DFT results

copper (Cu) (Fm-3m), C-N interstitial pair, 108-site supercell, C–N distance 2.81 Å, 2 shared host neighbors, C coordinated by 6 Cu and N by 6 Cu | r2SCAN meta-GGA (remark: not checked against measurements) | binding energy (positive for attraction): -0.327 eV
one Bi atom on free-standing monolayer 1T-PtSe2 with one Se vacancy in the upper face | RPBE on r2SCAN+rVV10 geometries (remark: the same calculation in r2SCAN+rVV10 missed its lab check; may not be converged) | maximum binding energy over all sites, relative to the free atom (positive = bound): 2.47 eV | penetration transition-state energy vs. free atom: 0.15 eV | energy of the lowest-energy site referenced to the adatom on the pristine sheet: -2.26 eV | saddle-point energy for permeation through the sheet, relative to an adatom on the pristine sheet: 0.36 eV
one Ir atom on a perfect, vacancy-free 1T-HfS2 ML sheet (freestanding) | r2SCAN+rVV10 (remark: this method missed its lab check) | maximum binding energy over all sites, relative to the free atom (positive = bound): 4.86 eV | E_f at the lowest-energy site (μ_Ir = bulk Ir): 2.73 eV
one Ca atom on free-standing monolayer h-BN with a single B vacancy | RPBE on r2SCAN+rVV10 geometries (remark: the same calculation in r2SCAN+rVV10 missed its lab check) | maximum binding energy over all sites, relative to the free atom (positive = bound): 6.64 eV | penetration transition-state energy vs. free atom: -3.48 eV | energy of the lowest-energy site referenced to the adatom on the pristine sheet: -6.73 eV | saddle-point energy for permeation through the sheet, relative to an adatom on the pristine sheet: -3.58 eV